DFT results

According to MACE-MPA-0 (machine-learned potential), ZrSn7O16 (P1) has an energy relative to the composition-weighted average of ZrO2 and SnO2 in their Pbca forms of 13.30 meV per atom.